At the BEEF-vdW on rev-vdW-DF2 geometries level, an ordered monolayer of the carboxylic acid C8H8O2 (R-COOH → RCOO* + ½ H2, R = benzyl) on bare Au(111) (remark: not checked against measurements; without the herringbone reconstruction; a small difference, which magnifies errors) shows an energy change per molecule added on taking the packing density from 3.43 to 3.92 per nm² (negative if energy is released) of 1.9 eV and an energy change per molecule added on taking the packing density from 3.92 to 4.58 per nm² (negative if energy is released) of 0.0 eV.